Calculations on Li substituting for Hg in PbHgSTe in R3m (1 in 8) with LDA yield a cell parameter a of 4.729 angstrom, a length of lattice vector c of 18.49 angstrom, a mean distance between the dopant and its 4 nearest neighbours of 2.670 angstrom and a relative change in mean atomic volume of -0.042 %.

With PBE, we obtain for Hf2TiN3 in P2/m a cell parameter a of 5.463 angstrom, a lattice constant b of 3.156 angstrom and a length of lattice vector c of 7.707 angstrom.

Calculations on Ba2TaSnO6 in P4/mmm, No. 123 with PBE yield a cell parameter a of 4.188 angstrom and a length of lattice vector c of 8.559 angstrom.

Calculations on PtPd2 in P-3m1, No. 164 with r2SCAN yield a cell parameter a of 2.767 angstrom and a length of lattice vector c of 13.58 angstrom.